Simulation summary

the aqueous half-reaction [Cu(NH3)5(H2O)]³⁺ + e⁻ ⇌ [Cu(NH3)5]²⁺ + H2O was studied in ωB97M-V/SMD//B3LYP-D4 with 12 explicit outer waters (remark: the method's mean absolute error on like measurements is 0.19 V), where its standard-state reduction potential referenced to SHE equals 2.08 V.
The hafnium–phosphorus complex (Hf_{Si}–P_{Si}) in β-Si3N4 (P6_3/m) (charge 0, spin 1/2, about C1 symmetry, nucleus: Hf with 5 N at 1.99 to 2.71 Å, part of the defect and with the most spin) was studied in DD-PBE0 on HSE06 geometries (remark: this charge is never the stable one), where its spin-up minus spin-down electron count in the atom's Voronoi cell equals 0.374 electrons.
Within harmonic transition-state theory on rev-vdW-DF2, the reaction NiH(tmeda)Cl* + H* → Ni(tmeda)Cl* + H2* on Al-terminated NiAl(100) (tmeda: tetramethylethylenediamine) (remark: this method missed its lab check on barriers; the saddle has no imaginary mode on a rigid slab) is found to have a log10 of the forward reaction rate per site in s⁻¹ at unit coverages and 200 °C of -3.8, a log10 of the forward reaction rate per site in s⁻¹ at unit coverages and 300 °C of -0.7, a log10 of the forward reaction rate per site in s⁻¹ at unit coverages and 400 °C of 1.4 and a log10 of the reverse rate constant in s⁻¹ at 300 °C, per site at unit coverages of 5.2.
the aqueous cleavage of the Si-N bond of Si(OPO(OH)2)(OH)2-NHSiH3 (a cluster model of nitride in phosphoric acid) by HF with HCl (associative mechanism, 3 additional explicit waters, preformed etchant complex at 1 mol/L) was studied in ωB97M-V/C-PCM//B3LYP-D4 (remark: this method missed its lab check), where its ΔG of the reactant complex vs. separated reactants (25 °C) equals -21.2 kJ mol⁻¹, its ΔG at 25 °C from the separated reactants to the first transition state (Si–F bond formation with hydrogen transfer) equals -12.6 kJ mol⁻¹, its ΔG of the adduct intermediate with respect to the separate reactants at 25 °C equals -57.0 kJ mol⁻¹, its ΔG‡(TS2) with respect to the separated reactants for Si–N bond scission at 25 °C equals -37.2 kJ mol⁻¹ and its free energy of the product complex with respect to the isolated reactants at 25 °C equals -83.3 kJ mol⁻¹.